Calculated properties

| crystal | symmetry | method | remark | result |
|---|---|---|---|---|
| Y₂Zn | Pnma | r²SCAN | - | N_4d(E_F) of Y in states/(eV·Y atom) 0.39; N_3d(E_F) of Zn in states/(eV·Zn atom) 0.009 |
| C₁₄H₂₈N₄O₁₈S₂V₂ | P1̄ | r²SCAN+rVV10 | - | total magnetic moment per atom 0.0 Bohr magnetons per atom |
| La₃CuO₆ | Cmc2₁ | r²SCAN | - | total magnetic moment per atom 0.2 Bohr magnetons per atom |
| LaRu₂Zn₂C | P4/mmm | r²SCAN | - | G-modulus 90.8 GPa; modulus of elasticity 228 GPa; transverse contraction ratio 0.26; theoretical density 8.47 g cm⁻³; bulk modulus −V(∂P/∂V) 153 GPa; universal anisotropic index 0.25 |
| ZrInAl2 | P4/mmm | r²SCAN | - | small-sphere absorption in water over the 400–700 nm range 14 μm²/μm³; small-sphere absorption in water over the 700–1350 nm range 6.8 μm²/μm³ |
| Y₂Cu₂In₃ | C2/m | r²SCAN | - | spectral extent of optical hyperbolicity 0.00 eV; mean imaginary dielectric constant ε₂ due to interband transitions at wavelengths of 800 to 2500 nm 43 |
| Ni₂CuAl₃ | P4/mmm | r²SCAN | - | plasma energy ħω_p 6.53 eV; Fermi velocity v_F (rms) 8.09 ×10⁵ m/s; ρλ 9.76 ×10⁻¹⁶ Ω m²; minimum plasma frequency 5.57 eV; largest principal plasma frequency 6.96 eV; figure of merit ρλ along the optimal transport axis 8.84 ×10⁻¹⁶ Ω m² |
| YHfAl | P4/nmm | r²SCAN | metallic, and in good metals electrons carry most of the heat | κ_e (Wiedemann–Franz, 300 K) 9.5 W/m·K; K/G 2.00; longitudinal wave velocity 4.24 km/s; shear wave velocity 2.32 km/s; Debye sound velocity v_D 2.59 km/s; Debye temp. 265 K; minimum lattice thermal conductivity 0.58 W/m·K |
| BaPt₅Ga₂ | Immm | r²SCAN | - | absorptive part of the interband relative permittivity at 3 eV 13; absorptive part of the interband relative permittivity at 5 eV 5.3 |
| Hf₄Cu₂AsP | Pm | r²SCAN | - | CIELAB lightness 70; CIE 1976 a* coordinate 2; CIE 1976 b* coordinate -1; CIELAB chroma C* 2 |
| ZnIn₂Te₂Se₂ | P1 | r²SCAN+rVV10 | - | centre of gravity of the occupied Te 5s states with respect to the top of the valence band -10.76 eV; electron occupation of the 5p subshell per tellurium atom 4.5; centre of gravity of the occupied Te 5p states with respect to the top of the valence band -2.17 eV; electron occupation of the 4p subshell per selenium atom 4.7; centre of gravity of the occupied Se 4p states with respect to the top of the valence band -2.63 eV |
| Sr₅Au₂In | I4/mcm | r²SCAN | - | electron occupation of the 5d subshell per gold atom 9.9; DOS-weighted average of E − E_F over occupied Au 5d states -4.82 eV; electron occupation of the 5s subshell per indium atom 1.7; DOS-weighted average of E − E_F over occupied In 5s states -5.20 eV; electron occupation of the 5p subshell per indium atom 3.5; DOS-weighted average of E − E_F over occupied In 5p states -1.06 eV |